Computed values

r2SCAN+rVV10 predicts that one H2S molecule on H-terminated porous monolayer h-BN (free-standing, ten-atom two-fused-ring pore, 8 rim atoms with one H each) (defect relaxes to a structure with nonequivalent sides, one referred to as upper, at the TS for threading through) has a largest sheet-atom displacement of 1.53 Å, a host-sheet strain energy E_strain of 0.33 eV and a total spin moment Ms of 0.00 Bohr magnetons.